{"compound": "Ir atom dissolved interstitially in amorphous Al2SiO5", "system": "defect charge +3, energetically preferred site of each cell, arithmetic mean over cells", "method": "r²SCAN", "remark": "this method missed its lab check; a learned potential made the glass", "distance between Ir and the closest atom [Å]": 2.01}